gas-phase reaction PbCl3 → PbCl2 + Cl / a collision-limit estimate on r²SCAN-D4//PBE0-D3(BJ) (remark: not checked against measurements) / upper bound on log10(k∞/s⁻¹) at 200 °C 2.2 / upper bound on log10(k∞/s⁻¹) at 300 °C 4.7 / upper bound on log10(k∞/s⁻¹) at 400 °C 6.4
ligand substitution [Ga(H2O)6]³⁺ + S2O3²⁻ → [Ga(S2O3)(H2O)5]⁺ + H2O in water, ligand, in any protonation state: thiosulfate / ωB97M-V/SMD//B3LYP-D4 with 12 explicit outer waters (remark: this method missed its lab check; the method's mean absolute error on like measurements is 1.8 log units) / log10 of the complex formation constant at 25 °C -0.4 / ΔG° of reaction at 25 °C 2.1 kJ mol⁻¹
cyclo[C(CC)CCCHCHCH] surface species on ruthenium (10-15) / r²SCAN+rVV10//rev-vdW-DF2 (remark: the same calculation in rev-vdW-DF2 missed its lab check) / ΔE_form (ref. CH4(g) and H2(g)) 8.68 eV
N_O-H complex near the a-HfO2/a-InGaZn4O7 interface, 0.5 Å into the amorphous InGaZn4O7 from interface 1 / r²SCAN (remark: one site in one model; the glass itself may hold the carrier; the passivant doesn't stay bonded at the defect; a nearby site is lower; a lower state of another sort isn't counted; includes a wider rearrangement of the stack; its depth differs with its charge; the same calculation in HSE06 missed its lab check) / +4/+3 trap level above the valence band edge of amorphous InGaZn4O7 0.63 eV
S substituting for one Si atom at a depth of 3.0 Å in Si-terminated NiSi2(111) / RPBE on rescaled rev-vdW-DF2 geometries (remark: the same calculation in rev-vdW-DF2 missed its lab check on pure metals) / S_Si defect formation energy with chemical potentials from gas-phase H2S minus H2 for S and the elemental solid for Si 1.70 eV / segregation energy E_seg with respect to the same type of site at a depth of 4.6 Å (negative if this site is favoured) 0.06 eV
gas-phase dissociation dmbd → CH3CCH2 + CH3CCH2, parent molecule: 2,3-dimethyl-1,3-butadiene / B2GP-PLYP-D3(BJ)//ωB97X-D3(BJ) (remark: not checked against measurements) / BDE(0 K) 4.59 eV
gaseous GaH(AsH3)⁻, doublet, anion of: (arsine)hydridogallium / ωB97X-D3(BJ) / r(Ga-H) (center to ligand) 1.708 Å / Ga–As distance 2.665 Å / As-Ga-H bond angle 81 degrees
Ge in No. 227, glide on (111) with slip vector 1/2[1-10], in the shuffle set, with 2×10²⁰ free electrons per cm³ / HSE06 on r²SCAN geometries (remark: not checked against measurements; the cell has little or no gap) / γus (normal relaxation only) 1518 mJ/m²
WN(0001)/w-AlN(0001)/WN(0001) junction in short circuit with N termination of both electrodes, 8 cation planes thick, NiAs-type WN strained to fit the film, abrupt single-domain model / HSE06 band edges on the r²SCAN+rVV10 line-up (remark: this method missed its lab check; an electrode reconstructed; sensitive to spin) / electron SBH at the interface on the tail side of the polarization vector 4.13 eV / electron injection barrier at the electrode to which the polarization points 4.24 eV / hole barrier height for polarization directed away from the interface 1.55 eV / EF − EV at the interface that the polarisation points towards 1.44 eV
MgO in No. 225, magnesium–oxygen divacancy (VMg–VO), charge -1, spin 1/2, about C4v symmetry, nucleus: Mg with 5 O at 2.04 to 2.09 Å, with the most spin / HSE (remark: the isotropic part lacks core polarization) / ²⁵Mg Fermi contact term a_iso -22.1 MHz / axial component b of the ²⁵Mg hyperfine tensor (A∥ = A_iso + 2b) -2.10 MHz
a Si dangling bond (backed by two O and one Si) near the interface of SiO2 on Si0.75Ge0.25(110) strained to Si, 1.4 Å into the amorphous SiO2 from interface 1, total charge 0, reaction: Si• + H2O → Si-OH + H / r²SCAN+rVV10 (remark: one path at one site in one model; the released atom ends up bonded, not free; an end point may not be fully relaxed; not checked against measurements) / EFS − E(DB⁰) − E(H2O, gas) -1.15 eV
substitutional fluorine impurity (F_O) in amorphous In-Ga-Zn-O of composition In:Ga:Zn = 4:2:3, charge +1, as a fluoride ion, with F bonded to Ga at 1.87 Å, Zn at 2.16 Å, In at 2.29 Å / r²SCAN (remark: a learned potential made the glass) / ω_max of the defect (harmonic, host fixed) 450 cm⁻¹ / Bader charge on that F atom -0.79 e
monoclinic HfO2(010) between W(110) electrodes with 5.6 more O per nm², O atom (bonded to 3 Hf at 2.04 to 2.12 Å; 2.8 Å from the defect's centre; 4.5 Å into the monoclinic HfO2(010) from the electrode's outer plane) at Cl on O's site (2.1 Å into the monoclinic HfO2(010) from the electrode's outer plane) in a stack / r²SCAN ΔSCF (remark: atoms' shifts narrowly missed their lab check; one small model of the interface; includes a wider rearrangement of the stack; atoms move off their sites; the oxide's binding energies are probably too high) / O 1s BE (vs. EF, calibrated to one measured line) 530.98 eV
gaseous NiCl2(PH3), name: dichloro(phosphine)nickel / ωB97M-V without VV10//ωB97X-D3(BJ) (remark: not checked against measurements) / isotropic static electronic polarizability 12.5 Å³
cubic diamond (C), Re substitutional (ReC), in its lowest form at each charge / DD-r²SCAN / relaxation volume of the defect with charge +1, electron chemical potential at the VBM 14.5 Å³ / trace of the relaxation volume tensor for q = +1, EF at the CBM 15.4 Å³ / strain derivative of the defect formation energy, dE_f/dε, for biaxial tension in the (001) plane, q = +1, EF at the VBM -758 meV/% / strain derivative of the defect formation energy under uniaxial tension along [110], charge state +1, Fermi level at the VBM -375 meV/%
substitutional Au on the W site in freestanding 2H-WSe2 monolayer / r²SCAN+rVV10 (remark: such values missed their lab check) / double acceptor level (2−/−) above Ev 2.05 eV / double acceptor level (2−/−) below Ec -0.35 eV / CTL (-1/-2) w.r.t. vacuum -3.29 eV
polar o-phase of ZrO2 (Pca2_1) with Si substituting 3.12% of the cations and 3.12% of the O sites left vacant without charge compensation, stress-free, one quasi-random Zr31SiO62 cell, uniform polarization reversal with the polar and spacer layers swapping roles / GGA-PBEsol (remark: not checked against measurements) / ferroelectric switching barrier 45.9 meV per formula unit / energy of the switched state relative to the initial state, with the dopant sites unchanged 37.2 meV per formula unit / Psp (half the switching charge along c) 50.1 μC/cm2
surface decomposition of MoOCl4* to MoOCl3* + Cl* on the Si termination of tetragonal-phase MoSi2(112) / harmonic transition-state theory on optB88-vdW//rev-vdW-DF2 (remark: the same calculation in rev-vdW-DF2 missed its lab check on barriers; the surface itself rearranges; the barrier may be too low, as DFT didn't follow the whole path; it probably has a faster way to split) / log10 of the rate constant of the forward reaction in s⁻¹ at 200 °C 10.9 / log10 of the rate constant of the forward reaction in s⁻¹ at 300 °C 11.2 / log10 of the rate constant of the forward reaction in s⁻¹ at 400 °C 11.4 / log10 kb (s⁻¹ per site, unit coverages) at 300 °C 0.2 / log10 of the reactive uptake coefficient per gas-surface collision at T = 300 °C 0.0
α-Al2O3 in No. 167, P-on-O substitution (PO), net spin 1 μB at charge 0 and 0 μB at charge -1 / r²SCAN (remark: this method missed its lab check) / acceptor level (−/0) above Ev 3.68 eV / acceptor level (−/0) below Ec 3.47 eV
HfF4(100) with one added HfF4 unit, reaction Hf* + 4 F* + 4 Al(CH3)3(g) → Hf(CH3)4(g) + 4 AlF(CH3)2(g) at the added Hf atom (originally bonded to 6 F), 1.52 nm² cell / RPBE//r²SCAN+rVV10 (remark: r2SCAN+rVV10 missed its lab check on which materials etch) / overall reaction energy per atom removed 1.20 eV
free-standing monolayer h-BN with a four-atom hole (one N and its three neighbours) whose 6 rim atoms each carry one H, plus one adsorbed Al atom, where it lands / r²SCAN+rVV10 (remark: this method missed its lab check) / distance of the atom from the monolayer mid-plane 2.58 Å
gas-phase dissociative electron attachment e⁻ + TaF5(NHMe2) → TaF5⁻ + HNMe2 / ωB97M-V//ωB97X-D3(BJ) (remark: not checked against measurements) / 0 K thermochemical threshold energy 0.34 eV
the reaction CpH* → (Cp)* + H* on Al/Sc-terminated Al3Sc(111) / rev-vdW-DF2 (remark: not checked against measurements) / reaction energy relative to isolated adsorbed species, without coadsorbate interactions -0.85 eV
otherwise clean Si(001)-2×1, with one Ge atom in the nearest like top site that isn't bonded to the site, reaction GeH3* → GeH2* + H* (decomposition of an adsorbed fragment; the group's H moves to a surface Si atom that is three or more bonds from its site, and its Ge atom bonds to a surface Ge atom that is two bonds from its site) at the two atoms of one dimer (Si-GeH3 and Si-H), 2.36 nm² cell / r²SCAN+rVV10 (remark: a bare dimer is flat rather than buckled in some state; a structure isn't fully relaxed) / zero-point correction to the activation barrier -0.11 eV
the gas-phase dissociative electron attachment e⁻ + AlH(nBu) → AlH⁻ + nBu / ωB97M-V//ωB97X-D3(BJ) (remark: not checked against measurements) / 0 K thermochemical threshold energy 1.59 eV
reaction Ta(NH)Br2* → TaNBr2* + H* on ε-TaN(10-11) / non-spin-polarized r²SCAN+rVV10//rev-vdW-DF2 in VASP (remark: the same calculation in rev-vdW-DF2 missed its lab check; these minima needn't be the lowest) / forward energy barrier measured from the nearest reactant-side minimum along the reaction path 1.058 eV / intrinsic reverse barrier from the local minimum adjoining the transition state on the product side 0.998 eV
isolated slab with 6 metal-atom layers built from bulk P21/c ZrO2 in the (001) orientation, at -1.5% biaxial strain, bare / r²SCAN+rVV10 (remark: not checked against measurements; the k-mesh can miss a band edge) / electron affinity E_vac − EC (bulk EC, avg. of both faces) 3.59 eV
an O vacancy with added F near the interface of amorphous HfO2 on amorphous InGa3Zn2O8, 5.8 Å into the amorphous HfO2 from interface 1 / HISS (remark: one site in one model; a lower structure may be missing; not checked against measurements) / fluorine binding energy (positive when bound, relative to the free atom) for EF at the top of the valence band of amorphous InGa3Zn2O8 1.86 eV / F binding energy with EF at midgap of a-InGa3Zn2O8 (free-atom reference, positive = bound) 3.76 eV / dissociation energy for release of a free F atom, EF = E_CBM of a-InGa3Zn2O8 5.67 eV
O-vacancy defect in an a-In-Ga-O film composition of In:Ga = 3:1 (atomic), 180-atom sample no. 5, Fermi level at the conduction band minimum, against ½O2 / r²SCAN (remark: a learned potential made the glass; not checked against measurements; the neutral vacancy may ionise in a larger cell) / ΔEf of the most stable configuration among the sites, q = 0 2.48 eV
clean Mo(110), reaction Mo(cht)(CO)3 → Mo(cht)(CO)2* + CO* (Mo(cht)(CO)3 = tricarbonyl(cycloheptatriene)molybdenum), 1.12 nm² cell / optB88-vdW//r²SCAN+rVV10 (remark: r2SCAN+rVV10 missed its lab check on barriers; a higher saddle may lie on the way) / energy of the transition state with respect to the separated reactants -4.64 eV
amorphous In-Ga-Zn oxide (In:Ga:Zn = 4:1:1), Zn atom (bonded to 4 O at 1.92 to 2.08 Å), defect-free, quenched sample 3 / r²SCAN (remark: such values missed their lab check; a learned potential made the glass) / C_Q (e²qQ/h) of ⁶⁷Zn 23.4 MHz / asymmetry parameter η of the electric field gradient tensor 0.27
amorphous In-Zn oxide (In:Zn = 1:5), In atom (neighbours O at 2.13, 2.15, 2.17, 2.23, 2.32 and 2.36 Å; nearest metal Zn at 3.15 Å; 5.19 Å from the defect) at an O vacancy holding one H (charge 0; as H on metal; the missing O was bonded to 1 In and 2 Zn; nearest metals In at 1.7 Å, Zn at 2.2 Å, Zn at 2.5 Å, Zn at 2.6 Å and Zn at 3.1 Å) / HSE06 on r²SCAN geometries (remark: a learned potential made the glass; this form is never the stable one in HSE06) / spin-up minus spin-down s-electron count in the atomic PAW sphere 0.000 electrons / p component of the local spin magnetization in the PAW sphere 0.000 electrons / on-site d spin population (PAW sphere) 0.001 electrons